{"formula": "Ti4GaSiC2", "sg": "P-6m2", "xc": "PET-OMat-S (machine-learned potential)", "Voigt–Reuss–Hill shear modulus [GPa]": 105.4, "VRH Young's modulus [GPa]": 254.2, "single-crystal elastic constant C11 [GPa]": 279.3, "single-crystal elastic constant C12 [GPa]": 78.77, "single-crystal elastic constant C13 [GPa]": 76.02, "single-crystal elastic constant C33 [GPa]": 275.7}
{"formula": "Ba2Zn2OSe2F2", "sg": "I4/mmm, No. 139", "xc": "LDA", "Voigt–Reuss–Hill shear modulus [GPa]": 36.50, "VRH Young's modulus [GPa]": 95.26, "single-crystal elastic constant C11 [GPa]": 136.8, "single-crystal elastic constant C12 [GPa]": 87.13, "single-crystal elastic constant C13 [GPa]": 57.23}
{"formula": "HfTiMo2", "sg": "P4/mmm, No. 123", "xc": "PET-OMAD-S (machine-learned potential)", "Voigt–Reuss–Hill shear modulus [GPa]": 25.60, "VRH Young's modulus [GPa]": 72.76, "single-crystal elastic constant C11 [GPa]": 207.4, "single-crystal elastic constant C12 [GPa]": 125.2, "single-crystal elastic constant C13 [GPa]": 128.6, "single-crystal elastic constant C33 [GPa]": 206.0}
{"formula": "BaMgCu2P2", "sg": "P-3m1, No. 164", "xc": "PET-MAD-S 1.6 (machine-learned potential)", "Voigt–Reuss–Hill shear modulus [GPa]": 37.44, "VRH Young's modulus [GPa]": 96.34, "single-crystal elastic constant C11 [GPa]": 152.9, "single-crystal elastic constant C12 [GPa]": 38.56, "single-crystal elastic constant C13 [GPa]": 53.32, "single-crystal elastic constant C33 [GPa]": 93.31}
{"formula": "MnRuNiAl", "sg": "F-43m", "xc": "PET-OMat-S (machine-learned potential)", "Voigt–Reuss–Hill shear modulus [GPa]": 85.04, "VRH Young's modulus [GPa]": 222.2, "single-crystal elastic constant C11 [GPa]": 256.7, "single-crystal elastic constant C12 [GPa]": 158.3, "single-crystal elastic constant C44 [GPa]": 122.7, "Voigt-Reuss-Hill Poisson ratio ν_VRH": 0.306}
{"formula": "Ag3Au3O4", "sg": "R-3m", "xc": "SevenNet-l3i5 (machine-learned potential)", "Voigt–Reuss–Hill shear modulus [GPa]": 8.19, "VRH Young's modulus [GPa]": 23.10, "single-crystal elastic constant C11 [GPa]": 60.71, "single-crystal elastic constant C12 [GPa]": 37.54, "single-crystal elastic constant C13 [GPa]": 34.12, "single-crystal elastic constant C33 [GPa]": 52.06}
{"formula": "MgAg2PbS4", "sg": "P-42m", "xc": "PET-OMAD-S (machine-learned potential)", "Voigt–Reuss–Hill shear modulus [GPa]": 16.83, "VRH Young's modulus [GPa]": 45.83, "single-crystal elastic constant C11 [GPa]": 67.90, "single-crystal elastic constant C12 [GPa]": 48.51, "single-crystal elastic constant C13 [GPa]": 48.30, "single-crystal elastic constant C33 [GPa]": 70.34}
{"formula": "Ga2Te5", "sg": "Cmc21, No. 36", "xc": "rVV10", "Voigt–Reuss–Hill shear modulus [GPa]": 11.87, "VRH Young's modulus [GPa]": 30.20, "Voigt-Reuss-Hill Poisson ratio ν_VRH": 0.272}
{"formula": "Cs3RbBr4", "sg": "Cmmm, No. 65", "xc": "PET-OMAD-S+D3(BJ) (machine-learned potential)", "Voigt–Reuss–Hill shear modulus [GPa]": 6.02, "VRH Young's modulus [GPa]": 15.90, "Voigt-Reuss-Hill Poisson ratio ν_VRH": 0.320, "longitudinal acoustic velocity (polycrystalline average) [km/s]": 2.398, "polycrystalline transverse sound velocity [km/s]": 1.235, "Debye temperature from elastic constants [K]": 118.2}
{"formula": "La3YS4", "sg": "Cmmm, No. 65", "xc": "PET-OMAD-S (machine-learned potential)", "Voigt–Reuss–Hill shear modulus [GPa]": 24.44, "VRH Young's modulus [GPa]": 66.41, "Voigt-Reuss-Hill Poisson ratio ν_VRH": 0.359, "longitudinal acoustic velocity (polycrystalline average) [km/s]": 4.436, "polycrystalline transverse sound velocity [km/s]": 2.083, "Debye temperature from elastic constants [K]": 244.2}
{"formula": "CdHg3SeTe3", "sg": "R3m, No. 160", "xc": "Stillinger-Weber (force field)", "Voigt–Reuss–Hill shear modulus [GPa]": 16.80, "VRH Young's modulus [GPa]": 44.79, "single-crystal elastic constant C11 [GPa]": 69.06, "single-crystal elastic constant C12 [GPa]": 33.94, "single-crystal elastic constant C13 [GPa]": 30.96, "single-crystal elastic constant C33 [GPa]": 71.27}
{"formula": "Ir6Zn3AlGa2", "sg": "Immm, No. 71", "xc": "SevenNet-l3i5 (machine-learned potential)", "Voigt–Reuss–Hill shear modulus [GPa]": 46.01, "VRH Young's modulus [GPa]": 128.4, "highest phonon frequency at q = 0 for the cell used in the calculation [cm^-1]": 298.0, "formation energy referenced to the Fm-3m phases of Ir2ZnGa and Ir2ZnAl [meV per atom]": -2.679, "Voigt-Reuss-Hill Poisson ratio ν_VRH": 0.395, "longitudinal acoustic velocity (polycrystalline average) [km/s]": 4.208}
{"formula": "Mg2BeTe3", "sg": "Cc", "xc": "MACE-MPA-0 (machine-learned potential)", "Voigt–Reuss–Hill shear modulus [GPa]": 18.12, "VRH Young's modulus [GPa]": 48.40, "Voigt-Reuss-Hill Poisson ratio ν_VRH": 0.336, "longitudinal acoustic velocity (polycrystalline average) [km/s]": 4.257, "polycrystalline transverse sound velocity [km/s]": 2.118, "Debye temperature from elastic constants [K]": 227.3}
{"formula": "Al5B2P2Sb5", "sg": "R3m", "xc": "PET-MAD-S 1.6 (machine-learned potential)", "Voigt–Reuss–Hill shear modulus [GPa]": 33.56, "VRH Young's modulus [GPa]": 85.92, "single-crystal elastic constant C11 [GPa]": 102.3, "single-crystal elastic constant C12 [GPa]": 45.00, "single-crystal elastic constant C13 [GPa]": 36.09, "single-crystal elastic constant C33 [GPa]": 152.3}
{"formula": "Ba4Pt4Zn3Cd", "sg": "Imm2", "xc": "PET-MAD-S 1.6 (machine-learned potential)", "Voigt–Reuss–Hill shear modulus [GPa]": 18.79, "VRH Young's modulus [GPa]": 50.57, "highest phonon frequency at q = 0 for the cell used in the calculation [cm^-1]": 193.6, "formation energy referenced to the P63/mmc phases of BaPtZn and BaPtCd [meV per atom]": 3.639, "Voigt-Reuss-Hill Poisson ratio ν_VRH": 0.345, "longitudinal acoustic velocity (polycrystalline average) [km/s]": 3.053}
{"formula": "ZnTiF6", "sg": "Fm-3m, No. 225", "xc": "GGA-PBEsol", "Voigt–Reuss–Hill shear modulus [GPa]": 34.85, "VRH Young's modulus [GPa]": 92.82, "single-crystal elastic constant C11 [GPa]": 191.3, "single-crystal elastic constant C12 [GPa]": 42.33, "single-crystal elastic constant C44 [GPa]": 19.79}
{"formula": "Ta3Nb3Pt2", "sg": "Pmm2, No. 25", "xc": "MACE-MPA-0 (machine-learned potential)", "Voigt–Reuss–Hill shear modulus [GPa]": 91.83, "VRH Young's modulus [GPa]": 243.2, "Voigt-Reuss-Hill Poisson ratio ν_VRH": 0.324, "longitudinal acoustic velocity (polycrystalline average) [km/s]": 4.932, "polycrystalline transverse sound velocity [km/s]": 2.516, "Debye temperature from elastic constants [K]": 324.3}
{"formula": "Ag2In2SeSTe2", "sg": "P1, No. 1", "xc": "GGA-PBEsol", "Voigt–Reuss–Hill shear modulus [GPa]": 14.63, "VRH Young's modulus [GPa]": 39.95, "highest phonon frequency at q = 0 for the cell used in the calculation [cm^-1]": 283.9, "formation energy referenced to the Cc phases of AgInSTe and AgInSeTe [meV per atom]": 0.192, "Voigt-Reuss-Hill Poisson ratio ν_VRH": 0.366, "longitudinal acoustic velocity (polycrystalline average) [km/s]": 3.447}
{"formula": "GaScAl3N5", "sg": "P1, No. 1", "xc": "PET-MAD-S 1.6 (machine-learned potential)", "Voigt–Reuss–Hill shear modulus [GPa]": 99.33, "VRH Young's modulus [GPa]": 252.9, "highest phonon frequency at q = 0 for the cell used in the calculation [cm^-1]": 718.1, "formation energy referenced to the I-4 phases of GaAl4N5 and GaSc4N5 [meV per atom]": 33.33, "Voigt-Reuss-Hill Poisson ratio ν_VRH": 0.273, "longitudinal acoustic velocity (polycrystalline average) [km/s]": 9.051}
{"formula": "Ta2Nb2CN", "sg": "Pm, No. 6", "xc": "PET-OMAD-S (machine-learned potential)", "Voigt–Reuss–Hill shear modulus [GPa]": 86.78, "VRH Young's modulus [GPa]": 230.9, "Voigt-Reuss-Hill Poisson ratio ν_VRH": 0.330, "longitudinal acoustic velocity (polycrystalline average) [km/s]": 5.390, "polycrystalline transverse sound velocity [km/s]": 2.713, "Debye temperature from elastic constants [K]": 380.7}
{"formula": "BaO", "sg": "P63/m", "xc": "r²SCAN", "Voigt–Reuss–Hill shear modulus [GPa]": 6.91, "VRH Young's modulus [GPa]": 19.52, "total-energy difference E − E_P63/mmc [meV per atom]": 136.9, "Voigt-Reuss-Hill Poisson ratio ν_VRH": 0.413, "longitudinal acoustic velocity (polycrystalline average) [km/s]": 3.415, "experimental value": "BaO (Fm-3m): shear modulus 36.7 GPa; BaO (rock salt, Fm-3m): Poisson's ratio 0.256 (single crystal, 298 K, Hill average from single-crystal constants, ultrasonic pulse), longitudinal speed of sound 4.523 km/s (298 K, adiabatic, Hill average of single-crystal constants, ultrasonic pulse)"}
{"formula": "ZrPbO4", "sg": "I41md", "xc": "MACE-MPA-0 (machine-learned potential)", "Voigt–Reuss–Hill shear modulus [GPa]": 60.27, "VRH Young's modulus [GPa]": 159.0, "single-crystal elastic constant C11 [GPa]": 294.4, "single-crystal elastic constant C12 [GPa]": 5.41, "single-crystal elastic constant C13 [GPa]": 117.4, "single-crystal elastic constant C33 [GPa]": 272.9}
{"formula": "In2ICl", "sg": "C2/m", "xc": "r²SCAN", "remark": "doubtful: it relaxed to a cell whose proportions differ from the given one's by over 8%", "Voigt–Reuss–Hill shear modulus [GPa]": 6.13, "VRH Young's modulus [GPa]": 15.55, "highest phonon frequency at q = 0 for the cell used in the calculation [cm^-1]": 233.8, "Voigt-Reuss-Hill Poisson ratio ν_VRH": 0.268, "longitudinal acoustic velocity (polycrystalline average) [km/s]": 2.172, "polycrystalline transverse sound velocity [km/s]": 1.223}
{"formula": "BaSe2Te", "sg": "Cc, No. 9", "xc": "PET-MAD-S 1.6+D3(BJ) (machine-learned potential)", "remark": "doubtful: it relaxed to a cell whose proportions differ from the given one's by over 8%", "Voigt–Reuss–Hill shear modulus [GPa]": 8.92, "VRH Young's modulus [GPa]": 23.45, "Voigt-Reuss-Hill Poisson ratio ν_VRH": 0.315, "longitudinal acoustic velocity (polycrystalline average) [km/s]": 2.620, "polycrystalline transverse sound velocity [km/s]": 1.362, "Debye temperature from elastic constants [K]": 136.8}